First-principles data

HSE12s gives Al₆CoCu₃Ni₂ (#65) a density of states within about 0.4 eV of the Fermi level of 0.183 states/eV per atom, a spin polarisation near the Fermi level of -17.91 % and a largest spin moment on one atom of 1.635 μB.
hybrid DFT (HSE06) predicts that selenium substituting for sulfur (site 3 of 4) in Ag₂AlS₄Sb (#1) (1 in every 16 substituted) has a calculated widest gap near the Fermi level of 1.738 eV and a calculated gap between filled and empty levels of 1.738 eV.
vdW-DF3-opt1 predicts that MgHgZn4Te6 (Cm) (remark: doubtful: it includes the strain energy of another functional's geometry) has a formation energy of -0.4 eV per atom.
B3LYP gives Cd₃S₂Se₃Zn₂ (#8) a calculated widest gap near the Fermi level of 1.929 eV and a calculated gap between filled and empty levels of 1.929 eV.